DFT results

tetragonal Ru₂FeScC (P4/mmm, tetragonal) by r2SCAN -> wavelength (dip in reflectance) 460 nm, reflectance (dip in reflectance) 47 %